compound, space group, system, theory, remark, result
rhombohedral TiNb₃W₃Al, R3, "ε_[112̄0] = +0.75%, uniaxial", HSE06, -, volume per atom 17 Å³ per atom
tetragonal Ir₃Au₅, P4/mmm, lattice parameters set to Ir₃Rh₅ values, HSE06, -, N(E) within ~0.2 eV of EF 0.610 states/eV per atom
Nb2SbO7F, Cmmm, +3% biaxial strain in the (001) plane, PBEsol, -, electron effective mass 0.28 m₀
monoclinic TiPt₂Se₆, C2/m, -, rev-vdW-DF2, -, N(E) within ~0.2 eV of EF 0.253 states/eV per atom
orthorhombic PbSn₃TeSe₃, Amm2, -, PET-MAD-S 1.6 (machine-learned potential), -, ΔHf -0.4 eV/atom
tetragonal TaRuCoGa, P4̄2m, -, MACE-MPA-0 (machine-learned potential), -, compression modulus 253 GPa
rhombohedral Ba₂BiBr, R3̄m, lattice parameters set to Ba₂BiI values, GW (G₀W₀@r²SCAN), -, calculated direct band gap 1.932 eV
rhombohedral Hf₂PtNiGe₂, R3m, -, HSE06, -, calculated Eg 1.0 eV
Nb3PbC, Cmcm, on the lattice of Nb3SnC, LDA, -, N(E) within ~0.2 eV of EF 0.615 states/eV per atom
orthorhombic Mg₂CoCuN₂, Pmmm, -, PBEsol, -, magnetic moment per atom 0.0 Bohr magnetons per atom
Be2SSe, I-42d, -, TASK, doubtful, electron effective mass 0.34 m₀
orthorhombic Ti₄CdAg, Pmmn, -, r2SCAN, -, compression modulus 107 GPa